Q: What does r²SCAN give for CuGeO₃ (R3̄) (temp. 600 K)?
A: The κ_lat is 1.8 W/m-K, the isotope-pure lattice thermal conductivity (LTC) is 1.8 W/m-K, the lattice thermal conductivity including grain-boundary scattering (100 nm grains) is 1.5 W/m-K, the lattice contribution to the thermal diffusivity is 0.79 mm²/s, the heat capacity at constant volume (C_v) is 2.21 MJ/(m³ K) and the C_v-weighted anharmonic phonon linewidth as % of frequency is 4.1.

Task: estimate the HSE06+SOC result for holes in CaTi₄P₆O₂₄ (R3̄) (remark: The holes are so heavy that they may hop rather than move in bands, which the calculation assumes).
Answer: absolute Seebeck coefficient S(T = 600 K) at doping level N = 1e+18 cm⁻³ 819 μV/K, absolute Seebeck coefficient S(T = 600 K) at doping level N = 1e+19 cm⁻³ 621 μV/K, absolute Seebeck coefficient S(T = 600 K) at doping level N = 1e+20 cm⁻³ 422 μV/K and absolute Seebeck coefficient S(T = 600 K) at doping level N = 1e+21 cm⁻³ 220 μV/K

Task: estimate the r²SCAN+SOC result for holes in Ag₂TeSe (Cm) (remark: The undoped crystal's own electrons and holes change the coefficient by 10 μV/K or more up to 10²¹ per cm³ at 300 K, up to 10²¹ at 600 K and up to 10²¹ at 900 K, and the second set's often at heavier doping and lower temperature too. Those values, of which some even have their sign reversed, hang on the overlap, and on giving electrons and holes the same relaxation time. r2SCAN can close a real gap. HSE06 gives these bands no gap).
Answer: absolute Seebeck coefficient S(T = 900 K) at doping level N = 1e+18 cm⁻³ -25 μV/K, absolute Seebeck coefficient S(T = 900 K) at doping level N = 1e+19 cm⁻³ -25 μV/K, absolute Seebeck coefficient S(T = 900 K) at doping level N = 1e+20 cm⁻³ -24 μV/K and absolute Seebeck coefficient S(T = 900 K) at doping level N = 1e+21 cm⁻³ -6 μV/K

Task: estimate the r²SCAN+rVV10 result for Ba₆AsP₃ (R3) (temp. 300 K).
Answer: phonon thermal conductivity in the a direction inside one 100 nm grain 0.79 W/m-K, intragrain lattice thermal conductivity along b for a grain size of 100 nm 0.79 W/m-K and c-axis lattice thermal conductivity of a single 100 nm grain 0.89 W/m-K